Calculated properties

## MgCrO4 [Cmcm]
Slack's formula on r2SCAN's elastic constants results
lattice thermal conductivity at 300 K by Slack's formula: 9.5 W/(m K)